{"formula": "Ru monomer on Cu(111) with a quarter of the first-layer atoms replaced by Cr", "xc": "GGA-PBEsol", "remark": "functionals disagree on its spin; the added element's arrangement is assumed", "distance to the nearest Cu atom (at the easiest hop's saddle) [Å]": 2.31, "height above the clean surface's outermost atom (at the easiest hop's saddle) [Å]": 1.54, "Bader charge (at the easiest hop's saddle) [e]": -0.23, "magnitude of its Hirshfeld spin moment (at the easiest hop's saddle) [μB]": 1.46}